Formula; Theory; Remark; Result
A15 Nb₃Au(111)/rhombohedral NiBr₂(0001) interface; r2SCAN+rVV10; this method failed a lab check: work of separation; W_sep 1.00 J/m^2
Pm-3m NiAl(110) on Pm-3m ScPd3(110); r2SCAN+rVV10; -; "W_sep 3.61 J/m^2; shortest interatomic distance across the interface 2.57 angstrom; ΔΦ (NiAl relative to ScPd₃) 0.318 eV"
face-centered cubic Au(111)/trigonal CaSb₂O₆(112̄0) interface; r2SCAN+rVV10; this method failed a lab check: work of separation; W_sep 1.14 J/m^2
I4/mcm TlInSe2(211) on I-42d MgGeAs2(001); r2SCAN+rVV10; -; "W_sep 0.684 J/m^2; shortest interatomic distance across the interface 2.44 angstrom; potential step due to the interface dipole -0.233 eV"
cubic Li₂Se(111)/monoclinic As₂Te₃(001) interface; r2SCAN+rVV10; -; "W_sep 0.340 J/m^2; shortest interatomic distance across the interface 2.68 angstrom; potential step due to the interface dipole -0.548 eV"
rhombohedral FeBO₃(101̄1)/rhombohedral Al₂O₃(011̄2) interface, fit 2; r2SCAN+rVV10; -; "W_sep 1.45 J/m^2; shortest interatomic distance across the interface 1.85 angstrom; potential step due to the interface dipole 0.513 eV"
hexagonal Sm(0001)/delafossite PtCoO₂(011̄2) interface; r2SCAN+rVV10; -; "W_sep 4.03 J/m^2; shortest interatomic distance across the interface 2.16 angstrom; ΔΦ (Sm relative to PtCoO₂) -1.65 eV"
Pmc21 AlGaN2(100) [wurtzite (11-20)] on P21/m ZrS3(001); r2SCAN+rVV10; -; "W_sep 0.370 J/m^2; shortest interatomic distance across the interface 2.88 angstrom; potential step due to the interface dipole 0.444 eV"
cubic AlP(110)/orthorhombic InGaN₂(100) [wurtzite (11-20)] interface; r2SCAN+rVV10; -; "W_sep 1.66 J/m^2; shortest interatomic distance across the interface 1.81 angstrom; potential step due to the interface dipole 1.37 eV"
tetragonal Ca₄As₂O(001)/tetragonal SnO₂(110) interface, fit 2; r2SCAN+rVV10; -; "W_sep 1.20 J/m^2; shortest interatomic distance across the interface 2.24 angstrom; potential step due to the interface dipole -2.10 eV"
zinc-blende AgI(110)/half-Heusler NdPdBi(110) interface; r2SCAN+rVV10; -; "W_sep 1.30 J/m^2; shortest interatomic distance across the interface 2.83 angstrom; potential step due to the interface dipole 1.07 eV"
tetragonal Ag₄SiO₄(111)/rhombohedral CaCN₂(011̄2) interface; r2SCAN+rVV10; -; "W_sep 0.888 J/m^2; shortest interatomic distance across the interface 2.10 angstrom; potential step due to the interface dipole 0.650 eV"
matlockite-type CaHBr(001)/tetragonal SmSF(001) interface; r2SCAN+rVV10; -; "W_sep 0.624 J/m^2; shortest interatomic distance across the interface 3.09 angstrom; potential step due to the interface dipole -0.338 eV"
tetragonal Ta₅Si₃(110)/hexagonal In₂Se₃(101̄0) interface; r2SCAN+rVV10; this method failed a lab check: work of separation; W_sep 2.40 J/m^2
Pbcn CaNb2O6(100) on I41/amd TiO2(101); r2SCAN+rVV10; -; "W_sep 0.562 J/m^2; shortest interatomic distance across the interface 2.25 angstrom; potential step due to the interface dipole -1.59 eV"
trigonal SnS₂(0001)/rhombohedral RbSmO₂(0001) interface; r2SCAN+rVV10; -; "W_sep 0.405 J/m^2; shortest interatomic distance across the interface 3.50 angstrom; potential step due to the interface dipole 3.44 eV"
Im-3m Ta(110) on F-43m AlAs(110); r2SCAN+rVV10; this method failed a lab check: work of separation; W_sep 2.64 J/m^2
Im-3m Li(100) on I4/mcm Ni2B(110); r2SCAN+rVV10; -; "W_sep 2.67 J/m^2; shortest interatomic distance across the interface 2.17 angstrom; ΔΦ (Li relative to Ni₂B) -1.71 eV"
Fm-3m NiSi2(110) on Fdd2 Ag2O3(010); r2SCAN+rVV10; this method failed a lab check: work of separation; W_sep 6.78 J/m^2
rutile-type RuO₂(110)/hexagonal Mg(101̄0) interface; r2SCAN+rVV10; -; "W_sep 3.35 J/m^2; shortest interatomic distance across the interface 1.89 angstrom; ΔΦ (RuO₂ relative to Mg) 1.82 eV"
I4/mmm NbGa3(001) on P-3m1 PtSe2(0001); r2SCAN+rVV10; -; "W_sep 1.11 J/m^2; shortest interatomic distance across the interface 2.59 angstrom; ΔΦ (NbGa₃ relative to PtSe₂) -0.535 eV"
F-43m GaAs(110) on R-3m RbNdO2(10-14); r2SCAN+rVV10; -; "W_sep 0.583 J/m^2; shortest interatomic distance across the interface 1.85 angstrom; potential step due to the interface dipole 2.21 eV"
Fm-3m Co2FeAl(111) on Fm-3m LaBi(100); r2SCAN+rVV10; -; "W_sep 2.13 J/m^2; shortest interatomic distance across the interface 2.65 angstrom; ΔΦ (Co₂FeAl relative to LaBi) 0.119 eV"
hexagonal close-packed Lu(0001)/cubic TiC(100) interface; r2SCAN+rVV10; -; "W_sep 3.19 J/m^2; shortest interatomic distance across the interface 2.35 angstrom; ΔΦ (Lu relative to TiC) -1.08 eV"